## Ag₂ZrTe₃ in C2/m, (2 0 1̄) facet, outermost layer Te, subsurface Te and Zr
r2SCAN+rVV10 results
surface energy per unit area: 0.3 J/m²

## MgCuAs in P4/nmm, (1 0 0) facet, outermost layer half a plane of MgCuAs, subsurface MgCuAs
r2SCAN results
surface energy per unit area: 1.0 J/m²

## HfZrO₄ in P2₁/c, (1 1 1̄) facet, outermost layer O, subsurface HfZrO₂
r2SCAN results
surface energy per unit area: 1.2 J/m²

## Ba₂TaO₅ in Pnma, (1 0 0) facet, outermost layer BaO₂, subsurface O, Ta and Ba
r2SCAN results
surface energy per unit area: 0.7 J/m²

## Ba2Mg2P3 in C2/m, (100) surface, ending in Ba over P
r2SCAN+rVV10 results
surface energy per unit area: 0.8 J/m²

## YMnSe₃ in Pnma, (1 0 1) facet, outermost layer Se, subsurface Y
r2SCAN results
surface energy per unit area: 0.3 J/m²

## Ni₂Si₃ in P6₃/mmc, (0001) facet, outermost layer half a plane of Si, subsurface Ni
r2SCAN results
surface energy per unit area: 1.9 J/m²

## RhSn4 in P3121, (10-10) surface, ending in half a plane of Sn over Sn
r2SCAN results
surface energy per unit area: 0.8 J/m²

## BaMn2Sn2 in I4/mmm, (101) surface, ending in half a plane of Ba over Mn
r2SCAN results
surface energy per unit area: 0.9 J/m²

## BaMg₂Pt₂ in I4/mmm, (0 0 1) facet, outermost layer half a plane of Ba, subsurface Pt
r2SCAN results
surface energy per unit area: 1.0 J/m²

## Fe₃B₄ in Immm, (0 0 1) facet, outermost layer Fe, subsurface B
r2SCAN results
surface energy per unit area: 2.2 J/m²

## Zr₂N₂Se in P6₃/mmc, (101̄2) facet, outermost layer Zr, subsurface N
r2SCAN results
surface energy per unit area: 1.6 J/m²

## wurtzite-stannite Ag₂HgSnSe₄, (1 0 0) facet, outermost layer AgSe, subsurface HgSnSe₂
r2SCAN+rVV10 results
surface energy per unit area: 0.4 J/m²

## RbLaF₄ in Pnma, (1 0 1) facet, outermost layer Rb, subsurface F and F
r2SCAN results
surface energy per unit area: 0.5 J/m²

## Ba₂HgS₃ in Pnma, (1 0 0) facet, outermost layer Ba, subsurface S (out of HgS), Ba, S, Hg (out of HgS) and S
r2SCAN+rVV10 results
surface energy per unit area: 0.8 J/m²

## NbO₂ in I4₁/a, (1 0 1) facet, outermost layer 2 O, subsurface 2 O and Nb
r2SCAN results
surface energy per unit area: 1.4 J/m²